SevenNet-l3i5 (machine-learned potential) run on tetragonal barium magnesium silicide (BaMg4Si3) (#123), neutral vacant Ba site, vs. pure elements, 32 atoms/cell finished: defect formation energy = 2.3 eV